Computed values

Ge, substitutional In atom next to a substitutional P atom, at the measured lattice, charge 0, atom: Ge with 1 P at 2.39 Å and 3 Ge at 2.45 to 2.47 Å, 2.4 Å from the defect
functional: PBEsol ΔSCF on r2SCAN geometries
remark: such values missed their lab check; one k-point can split like atoms by about 0.3 eV
EB(Ge 2p) − EB(Ge 2p, perfect crystal): 0.33 eV

GeO₂ on (001) germanium, Ge atom (bonded to 3 O at 1.88 to 1.92 Å; 1.6 Å from the defect's centre; 5.1 Å into the amorphous GeO2 from the interface) at an O vacancy (charge 0; 4.9 Å into the amorphous GeO2 from the interface) in a stack
functional: HSE06 ΔSCF
remark: atoms' shifts narrowly missed their lab check; one small model of the interface; atoms move off their sites; without the defect, a final state kept from drawing electrons into an empty level
Ge 2p CLS vs. the same atom with the defect absent: -2.61 eV

fully strained Si₀.₅Ge₀.₅ epilayer on (001)-oriented silicon, Ge atom (bonded to 1 H at 1.68 Å, 1 Si at 2.37 Å and 2 Ge at 2.40 to 2.41 Å; bonded to the added H; 7.5 Å into the Si0.5Ge0.5 from the other interface) at interstitial H (charge +1; 8.2 Å into the Si0.5Ge0.5 from the interface) in a stack
functional: HSE06 ΔSCF
remark: atoms' shifts narrowly missed their lab check; one small model of the interface
Ge 2p CLS vs. the same atom with the defect absent: 0.97 eV